Calculated properties

## WMoN [#129], constrained to the VMoN lattice
DFT-HSE06 results
computed bandgap energy: 0.00 eV

## SrCaAg2 [#225]
DFT-HSE06 results
computed bandgap energy: 0.00 eV

## HfPd3Zn2 [#123], constrained to the NbPd3Zn2 lattice
GAM results
computed bandgap energy: 0.00 eV

## NiPSe3 [#12]
HSE12s results
remark: not the ground state
computed bandgap energy: 2.03 eV
observed: optical gap 1.2 eV